Compound & Symmetry & System & Functional & Density of states within about 0.4 eV of the Fermi level [states/eV per atom] & Spin polarisation near the Fermi level [%] & Net spin moment of the cell [μB] & Largest spin moment on one atom [μB] \\
\hline
ScRuFe2C & P4/mmm & neutral v_Fe center, calculated in a cell of 30 atoms & GGA-PBEsol & 0.886 & -32.32 & 8.705 & 1.272 \\